## rhombohedral VFe4AlSi2 [R-3m], valence-band holes
HSE06 + SOC results
absolute Seebeck coefficient S(T = 300 K) at doping level N = 1e+18 cm⁻³: 569 μV K⁻¹
absolute Seebeck coefficient S(T = 300 K) at doping level N = 1e+19 cm⁻³: 373 μV K⁻¹
absolute Seebeck coefficient S(T = 300 K) at doping level N = 1e+20 cm⁻³: 194 μV K⁻¹
absolute Seebeck coefficient S(T = 300 K) at doping level N = 1e+21 cm⁻³: 72 μV K⁻¹

## orthorhombic La2HfO5 [Pnma], n-type carriers
HSE06 + SOC results
absolute Seebeck coefficient S(T = 300 K) at doping level N = 1e+21 cm⁻³: -49 μV K⁻¹

## orthorhombic MoGe2, n-type carriers
r2SCAN + SOC results
remark: The undoped crystal's own electrons and holes change the coefficient by 10 μV/K or more up to 10²⁰ per cm³ at 300 K, up to 10²⁰ at 600 K and up to 10²¹ at 900 K, and the second set's often at heavier doping and lower temperature too. Those values, of which some even have their sign reversed, hang on the overlap, and on giving electrons and holes the same relaxation time
absolute Seebeck coefficient S(T = 300 K) at doping level N = 1e+19 cm⁻³: 3 μV K⁻¹

## orthorhombic NaTa3N5 [Cmcm], valence-band holes
HSE06 + SOC results
absolute Seebeck coefficient S(T = 300 K) at doping level N = 1e+18 cm⁻³: 4 μV K⁻¹
absolute Seebeck coefficient S(T = 300 K) at doping level N = 1e+19 cm⁻³: 4 μV K⁻¹

## RhBr3 [C2/m], holes
HSE06 + SOC results
absolute Seebeck coefficient S(T = 300 K) at doping level N = 1e+18 cm⁻³: 669 μV K⁻¹
absolute Seebeck coefficient S(T = 300 K) at doping level N = 1e+19 cm⁻³: 472 μV K⁻¹
absolute Seebeck coefficient S(T = 300 K) at doping level N = 1e+20 cm⁻³: 283 μV K⁻¹
absolute Seebeck coefficient S(T = 300 K) at doping level N = 1e+21 cm⁻³: 125 μV K⁻¹

## monoclinic As2SeS2 [P2_1/c], n-type carriers
r2SCAN + SOC results
absolute Seebeck coefficient S(T = 300 K) at doping level N = 1e+21 cm⁻³: -12 μV K⁻¹

## sulphotsumoite (Bi3Te2S), n-type carriers
r2SCAN + SOC results
remark: The undoped crystal's own electrons and holes change the coefficient by 10 μV/K or more up to 10²⁰ per cm³ at 300 K, up to 10²⁰ at 600 K and up to 10²¹ at 900 K, and the second set's often at heavier doping and lower temperature too. Those values, of which some even have their sign reversed, hang on the gap, and on giving electrons and holes the same relaxation time. r2SCAN usually makes a gap too narrow. HSE06 gives these bands a gap of 0.04 eV
absolute Seebeck coefficient S(T = 300 K) at doping level N = 1e+19 cm⁻³: 43 μV K⁻¹
absolute Seebeck coefficient S(T = 300 K) at doping level N = 1e+21 cm⁻³: -29 μV K⁻¹

## rhombohedral Sb2Te3 [R-3m], holes
HSE06 + SOC results
absolute Seebeck coefficient S(T = 300 K) at doping level N = 1e+19 cm⁻³: 175 μV K⁻¹